dielectric-dependent range-separated hybrid r2SCAN gives an adjacent Fe-on-W and O-on-Se substitution pair in suspended monolayer 2H-WSe2 (remark: a charge is only barely stable) a most stable charge state for EF at midgap of 0.00 e, a highest stable charge state of 1 e and a minimum stable charge state of -2 e.
r2SCAN+rVV10 predicts that Sn on B's site beside O on N's site in free-standing monolayer h-BN has a most stable charge state for EF at midgap of 0.00 e.
rev-vdW-DF2 gives F on Sb's site in free-standing monolayer antimonene (buckled honeycomb) a most stable charge state for EF at midgap of 0.00 e.
rev-vdW-DF2 predicts that a single Ni adatom on a free-standing 2H-MoS2 monolayer biaxially strained by −2% (compressive) has a most stable charge state for EF at midgap of 0.00 e.